gaseous AcOEt⁻ (doublet, in loosely held pieces, anion of: ethyl acetate) was studied in ωB97X-D3(BJ) (remark: the ion is at best metastable), where its algebraically smallest Hirshfeld charge of an individual oxygen atom equals -0.43 e, its maximum Hirshfeld partial charge among the O atoms equals -0.42 e and its spin population (Hirshfeld) of each oxygen atom equals 0.00.